First-principles data

At the HSE06 hybrid DFT level, the (11-1) surface of GdTaO4 (space group P2/c) (ending in O over 2 O, from the bulk band edges) shows an ionization energy of 8.2 eV.
According to r2SCAN meta-GGA, a (001)-oriented CaAgPO4 surface (space group Cmcm) (half a layer of Ca termination above O, from the bulk band edges) has an ionization energy of 4.4 eV.
According to HSE06 hybrid DFT, a (20-1)-oriented Fe2InO4 surface (space group P2/c) (O termination above Fe, O, O, In, O, Fe and O, from the bulk band edges) has an ionization energy of 4.7 eV.
According to r2SCAN meta-GGA, a (101)-oriented InAl2P3 surface (space group Cc) (P termination above InAl2P, from the bulk band edges) has an ionization energy of 5.8 eV.
According to r2SCAN meta-GGA, the (110) surface of pyrochlore Lu2Ti2O7 (space group Fd-3m) (ending in half a plane of LuTi over 2 O, from the bulk band edges) has an ionization energy of 6.3 eV.
According to r2SCAN meta-GGA, a (001)-oriented KLi3GeO4 surface (space group P-1) (O termination above O and Li, from the bulk band edges) has an ionization energy of 6.1 eV.
According to HSE06 hybrid DFT, the (10-10) surface of SrNi2F6 (space group P-31m) (ending in SrF2 over Ni, from the bulk band edges) has an ionization energy of 6.8 eV.
At the r²SCAN+rVV10 level, a (110)-oriented ordered Mg0.25Cd0.5Zn0.25Se surface (space group I-4) (CdZnSe2 termination above Se, from the bulk band edges) shows an ionization energy of 6.3 eV.
At the r²SCAN+rVV10 level, a (110)-oriented ordered AgGaTe1.5S0.5 surface (space group C2) (Te termination above Ga, Te and Ga, from the bulk band edges) shows an ionization energy of 5.3 eV.
According to HSE06 hybrid DFT, a (001)-oriented MgTi2O2(PO4)2 surface (space group P21/c) (Ti termination above 2 O, from the bulk band edges) has an ionization energy of 8.0 eV.
At the r2SCAN meta-GGA level, a (010)-oriented Ba3AlO4F surface (space group Pnma) (Ba termination above O, from the bulk band edges) shows an ionization energy of 3.4 eV.
At the r2SCAN meta-GGA level, a (010)-oriented GdP5 surface (space group P21/m) (P termination above P, P and P, from the bulk band edges) shows an ionization energy of 5.3 eV.
According to r2SCAN meta-GGA, a (010)-oriented clinopyroxene CaZnGe2O6 surface (2 O termination above Ca, from the bulk band edges) has an ionization energy of 7.3 eV.
According to HSE06 hybrid DFT, a (110)-oriented AgHg2InS4 surface (space group I-42m) (Hg2S2 termination above AgInS2, from the bulk band edges) has an ionization energy of 6.3 eV.
At the HSE06 hybrid DFT level, a (110)-oriented BaMn3(PO4)3 surface (space group Imma) (half a layer of Mn termination above O, from the bulk band edges) shows an ionization energy of 6.3 eV.
At the HSE06 hybrid DFT level, a (011)-oriented BaMg2O3 surface (space group Immm) (half a layer of Ba termination above O, from the bulk band edges) shows an ionization energy of 4.1 eV.
According to r²SCAN+rVV10, a (001)-oriented BaAg4Te3 surface (space group P4/mmm) (half a layer of Ba termination above Te, from the bulk band edges) has an ionization energy of 1.9 eV.
At the r²SCAN+rVV10 level, a (101)-oriented Ga2Se3 surface (space group I41md) (half a layer of Ga termination above Se, from the bulk band edges) shows an ionization energy of 6.0 eV.
According to HSE06 hybrid DFT, a (110)-oriented Ni2Ge3O8 surface (space group C2/m) (O termination above O and Ni, from the bulk band edges) has an ionization energy of 8.3 eV.
According to r²SCAN+rVV10, a (10-12)-oriented Rb3Sb2Br9 surface (space group P-3m1) (half a layer of Br termination above Sb, from the bulk band edges) has an ionization energy of 5.9 eV.
According to HSE06 hybrid DFT, the (010) surface of Pb4Zr3TiO12 (space group Pm) (ending in half a plane of O over PbTiO, from the bulk band edges) has an ionization energy of 6.9 eV.
At the HSE06 hybrid DFT level, a (101)-oriented Ag2CdGeS4 surface (space group I-42m) (half a layer of Cd termination above S, from the bulk band edges) shows an ionization energy of 6.1 eV.
At the r2SCAN meta-GGA level, a (101)-oriented LiBiF4 surface (space group I41/a) (F termination above Li, from the bulk band edges) shows an ionization energy of 7.8 eV.
At the r²SCAN+rVV10 level, the (110) surface of InTeCl (space group P21/c) (ending in Cl over TeCl, from the bulk band edges) shows an ionization energy of 6.7 eV.
According to HSE06 hybrid DFT, a (021)-oriented SrW2O6 surface (space group C2/m) (O termination above O and W, from the bulk band edges) has an ionization energy of 4.8 eV.
At the HSE06 hybrid DFT level, a (010)-oriented H-type La2Si2O7 surface (half a layer of O termination above O, from the bulk band edges) shows an ionization energy of 8.3 eV.
At the HSE06 hybrid DFT level, a (11-20)-oriented La3AlVS7 surface (space group P63) (La termination above LaS2, from the bulk band edges) shows an ionization energy of 3.9 eV.
According to r²SCAN+U, a (010)-oriented MnSn2NbO8 surface (space group Cmmm) (2 O termination above MnSn2NbO4, from the bulk band edges) has an ionization energy of 7.1 eV.
At the HSE06 hybrid DFT level, the (0001) surface of SrBi2O4 (space group R-3m) (ending in BiO over O, from the bulk band edges) shows an ionization energy of 5.0 eV.
At the HSE06 hybrid DFT level, the (221) surface of CrO (space group Cccm) (ending in half a plane of Cr over O, from the bulk band edges) shows an ionization energy of 5.2 eV.
According to r2SCAN meta-GGA, the (110) surface of Sb2O5 (space group C2/c) (ending in O over SbO, from the bulk band edges) has an ionization energy of 7.4 eV.
According to HSE06 hybrid DFT, a (11-20)-oriented ordered AgGa0.5Al0.5O2 surface (space group P-3m1) (Ag2GaAlO4 termination above Ag2GaAlO4, from the bulk band edges) has an ionization energy of 6.0 eV.